DFT results

* P on Si's site with added H near the interface of nitrided SiO2 on the polar faces of 4H-SiC, 3.3 Å into 4H-SiC from interface 1, Si face (0001) of 4H-SiC against nitrided SiO2: HSE06 hybrid DFT (remark: one site in one model; the passivant doesn't stay bonded at the defect; this method missed its lab check) +1/0 CTL referenced to the 4H-SiC VBM 1.49 eV
* Si dangling bond with three C back-bonds where P replaces the Si, near an Al2O3/4H-SiC(0001) interface, d = 0.9 Å into 4H-SiC, interface 1: Al2O3/Si-face 4H-SiC(0001): r2SCAN meta-GGA (remark: one site in one model; one charge is only metastable; the same calculation in HSE06 missed its lab check) +2/+1 CTL referenced to the 4H-SiC VBM -0.42 eV, 0/-1 CTL referenced to the 4H-SiC VBM 3.51 eV, 0/-2 CTL referenced to the 4H-SiC VBM 3.30 eV, -1/-2 CTL referenced to the 4H-SiC VBM 3.09 eV